Computed values

Within vdW-DF3-opt2, MgAl2Te4 (P3m1, No. 156) is found to have an energy of exfoliation of 16.3 meV/Å^2.
LiTi2S4 (P3m1, No. 156) was studied in vdW-DF-cx, where its energy of exfoliation equals 24.5 meV/Å^2.
AuPS4 (C2) was studied in optB86b-vdW, where its energy of exfoliation equals 16.8 meV/Å^2.
NbReSe4 (Pmn2_1, No. 31) was studied in optB86b-vdW, where its energy of exfoliation equals 23.8 meV/Å^2.
MgIBr (P-3m1) was studied in r²SCAN+rVV10, where its energy of exfoliation equals 11.4 meV/Å^2.
Ga2Al3Ge3Te4 (R-3m, No. 166) was studied in r²SCAN+rVV10, where its energy of exfoliation equals 16.8 meV/Å^2.
Si(BO3)Cl (Cc, No. 9) (orbitals: B Cl O Si) was studied in r²SCAN+rVV10, where its energy of exfoliation equals 13.5 meV/Å^2, its B s-orbital character of the VBM in the freestanding monolayer equals 0.0 %, its monolayer VBM B(p) fraction equals 0.0 %, its Cl s-orbital character of the VBM in the freestanding monolayer equals 0.0 %, its monolayer VBM Cl(p) fraction equals 61 % and its O s-orbital character of the VBM in the freestanding monolayer equals 0.0 %.
Within r²SCAN+rVV10, niobium oxide diiodide (NbOI2) (C2, No. 5) is found to have an energy of exfoliation of 15.9 meV/Å^2.
platinum dioxide (PtO2) (P6_3mc, No. 186) was studied in r²SCAN+D4, where its energy of exfoliation equals 23.8 meV/Å^2.
Within vdW-DF-cx, Tl4OF2 (I-42m, No. 121) is found to have an energy of exfoliation of 19.1 meV/Å^2.
BiIO6 (R3, No. 146) was studied in r²SCAN+rVV10, where its energy of exfoliation equals 15.1 meV/Å^2.
Within r²SCAN+rVV10, La2BiI2 (R-3m) is found to have an energy of exfoliation of 12.0 meV/Å^2.
Within r²SCAN+rVV10, MnBrCl (C2/m) is found to have an energy of exfoliation of 12.4 meV/Å^2.
MnIBr (P2221) was studied in r²SCAN+rVV10, where its energy of exfoliation equals 11.1 meV/Å^2 and its exfoliation energy excluding the vdW contribution equals 2.0 meV/Å^2.
tantalum iridium telluride (TaIrTe4) (Pmn2_1, No. 31) was studied in optB86b-vdW, where its energy of exfoliation equals 26.2 meV/Å^2.
Nd2Te5 (Cmcm, No. 63) was studied in r²SCAN+rVV10, where its energy of exfoliation equals 21.7 meV/Å^2 and its exfoliation energy excluding the vdW contribution equals 5.4 meV/Å^2.
Within r²SCAN+D4, ZnAlSbI (P-3m1, No. 164) is found to have an energy of exfoliation of 9.6 meV/Å^2.
Within vdW-DF-cx, Cs2Cl (R-3m) is found to have an energy of exfoliation of 18.8 meV/Å^2.
thorium tritelluride (ThTe3) (P2_1/m, No. 11) was studied in r²SCAN+rVV10, where its energy of exfoliation equals 18.0 meV/Å^2.
Within vdW-DF-cx, La2TeI2 (R-3m, No. 166) is found to have an energy of exfoliation of 14.0 meV/Å^2.
BiScGeTe4 (R3m, No. 160) was studied in r²SCAN+rVV10, where its energy of exfoliation equals 23.8 meV/Å^2 and its exfoliation energy excluding the vdW contribution equals 9.4 meV/Å^2.
Cr2Te2BrCl (Pmm2, No. 25) was studied in r²SCAN+rVV10, where its energy of exfoliation equals 17.0 meV/Å^2.
Within optB86b-vdW, Ga2Al2SeS5 (P2/m, No. 10) is found to have an energy of exfoliation of 19.9 meV/Å^2.
Within r²SCAN+D4, GdIBrCl (P-1, No. 2) is found to have an energy of exfoliation of 7.5 meV/Å^2.